Mo on W's site beside O on Se's site in free-standing monolayer 2H-WSe2
functional: HSE
remark: not checked against measurements
formation energy when neutral (from bcc Mo, O2 gas, bcc W and solid Se): -1.68 eV

amorphous SiO2 with 4.1 OH per nm², reaction OH* + CF3COOH → O2CCF3* + H2O, 1.45 nm² cell, gas at 10 Pa
functional: transition-state theory on r²SCAN+rVV10
remark: not checked against measurements; one patch of a glass that a learned potential made; the slab has a lower form
kB T² d ln k_des/dT for the gaseous product at 250 °C: 0.57 eV
log10 of the pre-exponential factor for product desorption in s⁻¹ at 250 °C: 15.7
log10 k_des (k_des in s⁻¹) for the gaseous product at 250 °C: 10.2

interstitial H near the interface of Al2O3 on As-terminated In0.5Ga0.5As(001), Al2O3/In0.5Ga0.5As(001) interface 2, lower As-terminated In0.5Ga0.5As face, 1.6 Å away on the In0.5Ga0.5As side, coordinated by 1 As (q = +1) or 1 As (q = -1)
functional: HSE
remark: one site in one model; one charge is only metastable; its depth differs with its charge; this method missed its lab check; includes rebonding
1D configuration coordinate offset ΔQ, charge states +1/-1: 14.9 amu^½ Å

amorphous Si3N4 with surface densities of 4.3 NH2 and 4.3 NH per nm², reaction [CHO2]* + Hf(NMe2)4 → NMe2* + [CHO2]Hf(NMe2)3 (Hf(NMe2)4 = tetrakis(dimethylamido)hafnium) at a full inhibitor layer of HCOOH (bound by HCOOH + NH2* → CHO2* + NH3; 4.3 per nm²), surface cell area 1.16 nm²
functional: ωB97M-V//r²SCAN+rVV10
remark: not checked against measurements; its edge-sharing tetrahedra may be unusually reactive; one patch of a glass that a learned potential made; other bonds change too; the slab has a lower form
energy of the adsorbed products relative to the separated reactants: -2.24 eV
reaction energy from the separated reactants to the separated products: -0.60 eV

gas-phase dipolar dissociation e⁻ + IrI(CO)3 → IrI(CO)2⁻ + CO⁺ + e⁻
functional: r²SCAN-D4//ωB97X-D3(BJ)
remark: not checked against measurements
Eth (thermochemical, 0 K): 13.21 eV

elementary step CH2CNCH* + O* → CHCNCH* + OH* on Ir(111)
functional: harmonic transition-state theory on r²SCAN+rVV10//rev-vdW-DF2
remark: the same calculation in rev-vdW-DF2 missed its lab check on barriers
log10(kf/s⁻¹) at 200 °C, per site at unit coverages: 1.3
log10(kf/s⁻¹) at 300 °C, per site at unit coverages: 3.3
log10(kf/s⁻¹) at 400 °C, per site at unit coverages: 4.8
log10 kb (s⁻¹ per site, unit coverages) at 300 °C: 2.8

gallium mononitride, substitutional iron on the gallium site paired with a missing gallium atom, charge -3, spin 5/2, about C1 symmetry, nucleus: N with 1 Fe at 1.83 Å and 2 Ga at 1.85 to 1.86 Å, 1.83 Å from the atom with the most spin
functional: HSE
nitrogen-14 hyperfine interaction tensor eigenvalue closest to zero: 4.22 MHz
¹⁴N principal hyperfine coupling constant (middle by magnitude): 6.76 MHz
largest-magnitude principal value of the ¹⁴N hyperfine tensor: 9.75 MHz
core-polarization contribution to the ¹⁴N isotropic hyperfine coupling constant: -3.36 MHz

F atom loss from gaseous TaF4Cl to form TaF3Cl
functional: CCSD(T)//ωB97X-D3(BJ)
remark: not checked against measurements
BDE at 0 K: 5.90 eV

Mg at the Σ17 (410)[001] symmetric tilt grain boundary in fcc Cu, occupying Cu lattice sites, 3.79 solutes per nm²
functional: LAK + Landauer transport
remark: the same calculation in r2SCAN missed its lab check on pure metals' clean boundaries; may not be converged
ΔγGB (specific resistance change from the clean GB): 0.007 fΩ m²
area-normalized resistance: 0.140 fΩ m²
mean probability of electron backscattering at the interface: 13.7 %
G/A (Landauer): 0.9772 ×10¹⁵ S/m²

oxygen vacancy near the a-HfO2/a-InGa3Zn2O8 interface, site with 2 Ga and 1 In neighbors in amorphous InGa3Zn2O8, 2.5 Å away from interface 1
functional: HSE
remark: one site in one model
total spin moment in charge state +2: 0.00 Bohr magnetons
min. Ga-In distance across vacancy (charge state +2): 3.41 Å

ruthenium (0001) surface with a quarter monolayer of oxygen adsorbed at hcp sites in a (2×2) pattern, reaction MoO2Cl2 → MoO2Cl* + Cl* (dissociative adsorption), 1.01 nm² supercell
functional: r²SCAN+rVV10
d(Mo–Cl) at the TS (bond cleaved): 3.15 Å
νi(TS), lower bound: 79 cm^-1

Al(111) slab, initially bare, with Br surface coverage of 1.2 atoms per square nanometre, reaction HBr(g) → Br(surface) + 1/2 H2(g), 0.83 nm² supercell
functional: r²SCAN+rVV10
remark: this method missed its lab check
average ΔE of reaction over the coverage range from zero to the present coverage: -1.37 eV

model 2 of the a-SiO2/a-InGaZnO4 interface with a nearby O vacancy and added Cl, z = 0.5 Å into amorphous InGaZnO4, with z = 0 at interface 2
functional: HISS
remark: one site in one model; shallow levels aren't counted; includes a wider rearrangement of the stack
stable charge state q for any EF in the a-InGaZnO4 gap: 1 e

clean Si(001)-(2×1) with one subsurface As atom just below the reaction site, reaction Si2H6(g) → Si2H5* + H* (dissociative adsorption) at the two atoms of one dimer (bare Si and bare Si), 2.36 nm² supercell
functional: r²SCAN+rVV10
zero-point vibrational contribution to the activation energy out of the adsorbed precursor state: -0.02 eV
difference in zero-point energy between the transition state and the separated reactants: 0.00 eV
ΔZPE_ads before reaction: 0.02 eV
ΔZPE of reaction (separated reactants → product): 0.04 eV

magnesium-doped Hf0.5Zr0.5O2, monoclinic P21/c polymorph, 3.12% cation-site substitution, 1.56% of O sites vacant as compensation, film constrained in plane to the (111) net of the polar phase, biaxially strained by -1%, own lowest-energy orientation, alloy modeled by one Zr16Hf15MgO63 SQS
functional: DFT-LDA
remark: not checked against measurements; the monoclinic phase is strongly distorted
tr(ε^S)/3 (static, relative): 23.8
out-of-plane static dielectric constant at constant strain, long axis about 55° and twofold axis about 55° off the film normal, the normal lying in its acute angle: 22.2
average ion-clamped dielectric constant ε∞: 5.08
smallest principal component of the clamped static dielectric tensor: 17.0
intermediate principal value of the clamped static dielectric tensor: 21.9
largest principal static εr at constant strain: 32.4

substitutional S on Si sites at the (011) twin boundary of C54-TiSi2, 1 solute atom per 1.13 nm², axes chosen with a < b < c
functional: r²SCAN
remark: not checked against measurements
free-surface minus interface segregation energy per solute atom (Rice-Wang, negative = embrittling), with the solute at its as-cleaved surface site: -1.75 eV
change in work of separation per area, solute retained at the site exposed by cleavage: -0.25 J/m2
free surface segregation energy E_seg (bulk TiSi2 substitutional reference, solute not moved from its as-cleaved site, exothermic negative): -1.70 eV

gallium(III) antimonide, substitutional hafnium on the gallium site
functional: DD-RSH-CAM
remark: an unsure finite-size correction; a charge may not be stable; this method missed its lab check on levels
ZPL for capture of a valence-band hole (initial charge state 0): 0.55 eV

gas-phase ion-pair formation e⁻ + TiCpCl3 → TiCl3⁻ + Cp⁺ + e⁻
functional: PBE0-D3(BJ)//ωB97X-D3(BJ)
remark: not checked against measurements
Eth (thermochemical, 0 K): 9.30 eV

Ca,Mo-codoped polar orthorhombic HfO2 (Pca2₁) with 6.25% Ca and 6.25% Mo on the cation sites, zero stress, one Hf28Ca2Mo2O64 SQS supercell, best unconstrained minimum-energy path found for switching 32 f.u.
functional: r²SCAN+rVV10
remark: not checked against measurements; the saddle is unconfirmed
transition-state energy for polarization switching, relative to the initial polar state: 28.0 meV per formula unit

alpha-Al2O3 (R-3c), Zn on Al's site, charge 0, spin 1/2, about C1 symmetry, nucleus: Al with 6 O at 1.85 to 1.96 Å, 1.89 Å from the atom with the most spin
functional: DD-PBE0 on HSE06 geometries
remark: the sign means little, as η is near 1
quadrupole coupling constant CQ(²⁷Al): -2.28 MHz

the bcc Mo(110) / 4 atomic planes of bcc Ta(110) / CsCl-type NiAl(110) junction, listed from the bottom up, matched at 6:6:4 surface cells, strained by up to 2.4%, each crystal's close-packed rows turned from the last one's by 0° then 16°
functional: r²SCAN
remark: an idealized interface; a layer is distorted or partly rebuilt
interlayer spacing (between the Ta and the upper NiAl): 2.35 Å
d_min(Ta–Al) across the Ta/upper NiAl interface: 2.77 Å
d_min(Ta–Ni) across the Ta/upper NiAl interface: 2.69 Å

TiSi (Pnma), free-standing 0.85 nm diameter [010] nanowire, 14 atoms per repeat, as Ti7Si7
functional: r²SCAN
remark: magnetic here, unlike the bulk, perhaps spuriously
g(EF), electronic density of states per atom at the Fermi level: 0.612 states/(eV atom)

breakdown of CH2NH2 already adsorbed on Al-terminated θ-CuAl2(001) into co-products CH2* and NH2*
functional: harmonic transition-state theory on rev-vdW-DF2
remark: this method missed its lab check on barriers
log10 of the rate constant of the forward reaction in s⁻¹ at 200 °C: 1.5
log10 of the rate constant of the forward reaction in s⁻¹ at 300 °C: 3.7
log10 of the rate constant of the forward reaction in s⁻¹ at 400 °C: 5.2
log10 kb (s⁻¹ per site, unit coverages) at 300 °C: -8.5

(-111)-oriented monoclinic HfO2 after surface hydroxylation (2.3 × 10¹⁴ terminal and 2.3 × 10¹⁴ bridging OH groups/cm²), P atom (bonded to 3 H, and to Hf of the surface) of intact adsorbed PH3, areal coverage of 0.76 per square nanometer
functional: PBEsol ΔSCF on r²SCAN+rVV10 geometries
remark: not checked against measurements
ΔEB(P 2p3/2) relative to P bound to 3 H in PH3(g): -0.75 eV